Calculated properties

formula	symmetry	system	method	remark	result
reaction CH3CH2CH3* → CH3CH2CH2* + H* on Al-terminated D023-ZrAl3(110)	-	-	rev-vdW-DF2	this method missed its lab check	Ea from the adsorbed reactant 1.36 eV; TS energy vs. gas-phase reactant 1.07 eV
Si-N bond breaking by HF2⁻(aq) in SiBN modeled as a Si(NH2)3-NHBH2 cluster	-	microsolvated by 3 extra waters, 1 mol/L etchant, associative route	ωB97M-V/SMD//B3LYP-D4	this method missed its lab check; probably overstates the barrier, as another protonated group would leave first; ωB97M-V's Si-N barriers are far below those from measured etch rates	ΔG‡ component at 25 °C from the electronic energy in vacuum 19.7 kJ/mol; zero-point energy contribution to the Gibbs free energy of activation at 25 °C -21.7 kJ/mol; ΔH_therm contribution to ΔG‡(25 °C) 1.6 kJ/mol; entropic contribution (−TΔS‡) to the Gibbs free energy of activation at 25 °C -3.0 kJ/mol
ZrSi2	Cmcm	randomly placed interstitial O atoms, 5.9 per 100 lattice sites	LDA on PBEsol geometries	-	N(EF) 0.25 states/(eV atom)
α-cristobalite SiO2(101) surface with 2.4 OSi(CH3)3 and 2.4 OH groups per nm²	-	Br atom (bonded to Ti; one of 4 alike) of intact adsorbed TiBr4, surface coverage 0.61 nm⁻²	r²SCAN+rVV10	one of several forms of this termination	interatomic distance between bonded Br and Ti atoms 2.36 Å; height h above the top non-H atom of the adsorbate-free slab 1.0 Å